- La$_{2}$NiSi$_{3}$ [P-6m2]: PET-OMat-S (machine-learned potential) E$_{f}$ -0.71 eV/atom